According to HSE06 ΔSCF on r2SCAN geometries, S on O's site next to interstitial Na in alpha-quartz SiO2 (P3221) (charge -1, atom: Si with 3 O at 1.63 to 1.69 Å and 1 Si at 2.44 Å, part of the defect) (remark: such values missed their lab check; the frozen core may make Si's shifts 10 to 20% too large) has a ΔE_B(Si 2p) relative to the perfect crystal of -2.27 eV.
At the rev-vdW-DF2 level, an ordered monolayer of the sulfonic acid C12H26O3S (R-SO3H → RSO3* + ½ H2, R = dodecyl) on bare Co(0001) (3.17 molecules per nm², 1 per cell) (remark: this kind of calculation missed its lab check) shows a coating thickness t (highest atom of the surface before coating to highest atom of the monolayer, H ignored) of 12.2 Å.